According to DFT (PBEsol), trigonal Ga2NAs [P3m1] has a density of states within about 0.2 eV of the Fermi level of 0.125 states/eV per atom.
At the DFT-LDA level, hexagonal MoPtS4 [P-6m2] (using the MoPtSe4 cell parameters) shows a density of states within about 0.2 eV of the Fermi level of 0.444 states/eV per atom.
At the SevenNet-0 (machine-learned potential) level, hexagonal Zr10Al3Sn3 [P-62m] shows a volume of 22.2 Å³/atom.
At the DFT (PBE) level, rock-salt rubidium iodide (external pressure of 1 GPa) shows a mean electronic relative permittivity of 2.840. Experiment gives RbI (Fm-3m) at ambient pressure an electronic permittivity of 2.59.
At the GW (G0W0@LDA) level, cubic PTO shows a computed band gap of 2.81 eV.
At the DFT (PBEsol) level, orthorhombic TiTaSi4 [F222] (under biaxial strain of +1% in the (010) plane) shows a density of states within about 0.2 eV of the Fermi level of 0.268 states/eV per atom, an energy relative to the unstrained cell of 4.083 meV/atom and a mean in-plane stress, positive in tension of 4.784 GPa.
According to LAK, tetragonal magnesia [P42/mnm] ([001] axis strained uniaxially by -1%) has a mean electron effective mass of 0.38 m_e.
According to DFT (PBE), tetragonal CaMn2Ga2 [I4/mmm] has a density of states within about 0.2 eV of the Fermi level of 0.829 states/eV per atom, a spin polarisation near the Fermi level of -52.33 % and a largest spin moment on one atom of 2.933 μB.